Simulation summary

According to DFT (r2SCAN), the (01-12) surface of Ba3Pt2Zn2As4 (P-3m1) has a work function of 3.14 eV.